crystal & case & functional & remark & result \\
\hline
TS of the protolysis RhH(CO)₄(g) + HI(g) → RhI(CO)₄(g) + H₂(g) & singlet-state reaction & ωB97X-D3(BJ) & - & hydrogen–hydrogen separation in the developing bond 0.90 Å; forming H···H Mayer bond order 0.52 \\
the reactant complex of the gas-phase protolysis AlH(CH3)2 + CH3OH → Al(CH3O)(CH3)2 + H2 & singlet & ωB97X-D3(BJ) & - & internuclear distance R(H–H) of the bond created by the reaction 2.64 Å; Mayer bond index for the H-H bond formed by the reaction 0.00 \\
transition state for the gas-phase addition reaction MoO₂Br₂ + H₂ → MoH(O)(OH)Br₂ & singlet-state reaction & ωB97X-D3(BJ) & - & H–H distance of the bond being broken 1.09 Å; Mayer bond order for the hydrogen–hydrogen bond being cleaved 0.32; d(Mo–H) of the forming bond 1.82 Å; MBO of the forming Mo–H bond 0.61; d(H–O) of the forming bond 1.24 Å; MBO of the forming H–O bond 0.40 \\
gas-phase oxidative addition Pt(acac)2 + H2 → PtH2(acac)2 & acac: acetylacetonate & ωB97X-D3(BJ) & - & cleaved H-H bond distance in the product 2.04 Å; product Mayer bond order (MBO) for the broken H–H bond 0.02; interatomic distance R(Pt-H) of the newly created bond in the product 1.53 Å; Mayer bond index for the Pt-H bond formed in the product 0.92; Pt Hirshfeld charge (product) 0.50 e \\
TS of the protolysis SiH₂Cl₂(g) + HCOOH(g) → SiHCl₂OCHO(g) + H₂(g) & singlet-state reaction & ωB97X-D3(BJ) & - & hydrogen–hydrogen separation in the developing bond 1.02 Å; forming H···H Mayer bond order 0.40 \\
WO₂Cl₂ + H₂ → WH(O)(OH)Cl₂ (addition, gas phase) & - & ωB97X-D3(BJ) & - & cleaved H-H bond distance in the product 2.49 Å; product Mayer bond order (MBO) for the broken H–H bond 0.00; interatomic distance R(W-H) of the newly created bond in the product 1.70 Å; Mayer bond index for the W-H bond formed in the product 0.93; interatomic distance R(H-O) of the newly created bond in the product 0.96 Å; Mayer bond index for the H-O bond formed in the product 0.94 \\
gas-phase oxidative addition Ru(dmbd)(CO)2 + H2 → RuH2(dmbd)(CO)2 & dmbd: 2,3-dimethylbutadiene & ωB97X-D3(BJ) & a species has a lower, rearranged form; the path may end in a higher isomer of the product & cleaved H-H bond distance in the product 3.20 Å; product Mayer bond order (MBO) for the broken H–H bond 0.00; Ru-H distance (shorter new bond in the product) 1.63 Å; Ru-H Mayer bond order (shorter new bond in the product) 0.75; Ru-H distance (longer new bond in the product) 1.65 Å; Ru-H Mayer bond order (longer new bond in the product) 0.76 \\
the gas-phase oxidative addition Rh(hfac)(CO)2 + H2 → RhH2(hfac)(CO)2 & hfac: hexafluoroacetylacetonate & ωB97X-D3(BJ) & - & cleaved H-H bond distance in the product 2.02 Å; product Mayer bond order (MBO) for the broken H–H bond 0.02; Rh-H distance (shorter new bond in the product) 1.53 Å; Rh-H Mayer bond order (shorter new bond in the product) 0.90; Rh-H distance (longer new bond in the product) 1.55 Å; Rh-H Mayer bond order (longer new bond in the product) 0.89 \\